Simulation summary

When tetragonal MgTiPdIn in P4mm is calculated with HSEsol, the calculated E_g is 0.00 eV.

When rhombohedral InAlN2 in R-3m (5 GPa) is calculated with SCAN, the V/N is 10.2 Å³/atom.

When tetragonal LiSr2PO in P4/mmm is calculated with DFT-PBEsol, the C44 is 42.93 GPa, the isotropic Poisson ratio (VRH) is 0.199, the v_L (polycrystal) is 5.636 km/s, the polycrystalline transverse sound velocity is 3.455 km/s and the Debye temperature from elastic constants is 418.6 K.

We ran PET-MAD-S 1.6 (machine-learned potential) on tetragonal In2Ga3As4P in I-4m2 and found that its bulk modulus is 61 GPa.